HfZrAl4 in F-43m, #216 by HSE => DOS near E_F (about ±0.4 eV) 0.247 states/eV per atom
V2TaNbO8 in Immm, #71, neutral antisite Ta on the vanadium sublattice, 36-atom cell by v2-sregTM => DOS near E_F (about ±0.4 eV) 0.318 states/eV per atom, spin polarization ratio near the Fermi energy 68.58 %, total spin moment per cell 11.68 Bohr magnetons, highest spin magnetic moment among all atomic sites 1.975 Bohr magnetons
Ti3FeS6 in P-31c, #163 by GGA-PBEsol => DOS near E_F (about ±0.4 eV) 0.671 states/eV per atom, spin polarization ratio near the Fermi energy 7.98 %, highest spin magnetic moment among all atomic sites 1.375 Bohr magnetons
Ti4N in Pm-3m, #221 by optB88-vdW => DOS near E_F (about ±0.4 eV) 1.016 states/eV per atom